{"formula": "Mg2Zn2Ga3", "sg": "C2/m", "xc": "r²SCAN", "shortest Zn–Zn distance [Å]": 2.43, "minimum Zn–Ga interatomic distance [Å]": 2.53, "minimum Mg–Zn interatomic distance [Å]": 2.78}
{"formula": "Pt₉Sr₂Ba", "sg": "R3̄m, no. 166", "xc": "r²SCAN", "shortest Pt–Pt distance [Å]": 2.68, "minimum Sr–Pt interatomic distance [Å]": 3.16, "minimum Ba–Pt interatomic distance [Å]": 3.20}
{"formula": "PuPdSr₂O₆", "sg": "R3̄, no. 148", "xc": "r²SCAN", "minimum Pd–O interatomic distance [Å]": 2.03, "minimum Pu–O interatomic distance [Å]": 2.17, "minimum Sr–O interatomic distance [Å]": 2.53}
{"formula": "InSc₂Si", "sg": "Amm2, no. 38", "xc": "r²SCAN", "minimum In–Si interatomic distance [Å]": 2.67, "minimum Sc–Si interatomic distance [Å]": 2.79}
{"formula": "GaCu₂CaS₄", "sg": "I4̄2m, no. 121", "xc": "r²SCAN", "minimum Ga–S interatomic distance [Å]": 2.27, "minimum Cu–S interatomic distance [Å]": 2.34, "minimum Ca–S interatomic distance [Å]": 2.92}
{"formula": "Sn₃Sc₅As", "sg": "P6₃/mcm, no. 193", "xc": "r²SCAN", "minimum Sc–As interatomic distance [Å]": 2.65, "minimum Sc–Sn interatomic distance [Å]": 3.01}
{"formula": "SrLaCrSnO6", "sg": "Pc", "xc": "r²SCAN+U", "minimum Cr–O interatomic distance [Å]": 1.99, "minimum Sn–O interatomic distance [Å]": 2.05, "minimum La–O interatomic distance [Å]": 2.42, "minimum Sr–O interatomic distance [Å]": 2.49}
{"formula": "RhO", "sg": "P42/mmc", "xc": "r²SCAN", "minimum Rh–O interatomic distance [Å]": 2.02}